Simulation summary

r2SCAN+SOC predicts that Cu2Se2TeZr (C2/m) has a hole-band spin splitting of 0.00 meV, a k-linear spin-splitting coefficient of the valence band of 0.00 eV Å, a conduction-band spin splitting of 0.00 meV and a SOC-induced spin-splitting parameter α (conduction band) of 0.00 eV Å.
r2SCAN+rVV10 shifted to the HSE06 gap gives Cl5CsLaNa (C2/c) a refractive index n (λ → ∞) of 1.60, an ε∞ of 2.56, a n at 589 nm of 1.62, a long-wavelength birefringence of 0.025, a birefringence Δn at 589 nm of 0.027 and an Abbe no. of 44.
r2SCAN+SOC predicts that diborane (B2H6) (P21/c) has a hole-band spin splitting of 0.00 meV, a k-linear spin-splitting coefficient of the valence band of 0.00 eV Å, a conduction-band spin splitting of 0.00 meV and a SOC-induced spin-splitting parameter α (conduction band) of 0.00 eV Å.
DFT (r2SCAN) gives Ni3Rh13 (Amm2) an average Bader volume of Ni of 10.5 Å3 and an average Bader volume of Rh of 13.9 Å3.
DFT (r2SCAN) predicts that Mg3Rh4Al (R-3m) has a V/N of 14.3 Å3/atom.
r2SCAN+U predicts that Bi3Fe3O12SrTi (R3) has a compression modulus of 117 GPa.
r2SCAN+rVV10 predicts that AcNa3Nd2Te6 (C2/m) has an electron effective mass along [010] of 0.40 mₑ, an electron effective mass m* along a direction tilted 4° from the reciprocal axis a* of 0.44 mₑ and an electron effective mass along a direction 4° from [001] of 0.56 mₑ.
DFT (r2SCAN) predicts that NiPu (Cmcm) has an unscreened Drude ħω_p of 4.00 eV, a smallest principal Drude plasma energy ħω_p of 3.42 eV, a plasmonic FOM (−Re ε/Im ε) at 633 nm of 0.04, a solar-weighted absorptance of an optically thick sample of 40 %, a T_vis of a 10 nm film of 19 % and a mean interband ε″ (800–2500 nm) of 38.
DFT (r2SCAN) gives Ca2Na3O6Sb (Fddd) an average Bader charge of Na of 0.86 e, an average Bader charge of Ca of 1.55 e, an average Bader charge of Sb of 2.93 e and an average Bader charge of O of -1.44 e.
r2SCAN+U predicts that AcCoO6Sb (C2) has a Neel temperature of 2.2 K, a magnetic ordering temperature in the mean-field approximation of 2.9 K, a Curie-Weiss temperature θCW of -2.0 K, a magnon band width of 1.8 meV, a max. magnon speed of 1.0 km s⁻¹ and a slowest spin-wave velocity vsw of 0.51 km s⁻¹.
DFT (r2SCAN) predicts that NPZr2 (P63/mmc) has a PDOS(EF) of zirconium 4d orbitals per eV per atom of Zr of 0.24, a PDOS(EF) of phosphorus 3p orbitals per eV per atom of P of 0.029 and a PDOS(EF) of nitrogen 2p orbitals per eV per atom of N of 0.026.
DFT (r2SCAN) gives CuO6SbSc2 (R3) an elastic modulus c15 of 1.2 GPa.
r2SCAN+rVV10 predicts that La5AgSe8 (I-4) has an E_f of -2.11 eV/atom.
r2SCAN+rVV10 gives Bi2Rb3Sc (Ibam) an electron DOS effective mass of 0.32 mₑ, a NC (300 K) of 4.6e+18 cm^-3, a splitting between the lowest and second-lowest conduction bands of 0.43 eV, a hole effective mass of 0.84 mₑ, a valence band DOS mass of 1.6 mₑ and a valence-band effective DOS at 300 K of 5e+19 cm^-3.
DFT (r2SCAN) predicts that LiInF4 (Pbcn) has a number of 5s electrons per indium atom in filled states of 0.4, a centre of gravity of the occupied In 5s states with respect to the top of the valence band of -4.17 eV, a number of 5p electrons per indium atom in filled states of 0.5, a centre of gravity of the occupied In 5p states with respect to the top of the valence band of -2.53 eV, a number of 2p electrons per fluorine atom in filled states of 5.7 and a centre of gravity of the occupied F 2p states with respect to the top of the valence band of -1.42 eV.
r2SCAN+rVV10 gives K3Pu2Te6Zr (C2/m) an average Bader charge of K of 0.79 e, an average Bader charge of Pu of 1.55 e, an average Bader charge of Zr of 1.77 e and an average Bader charge of Te of -1.21 e.